Computed values

titanium gold indium carbide Ti4AuInC2 in P-6m2, hexagonal by rev-vdW-DF2 -> electronic DOS in a window of about ±0.4 eV centered on the Fermi energy 0.618 states/eV per atom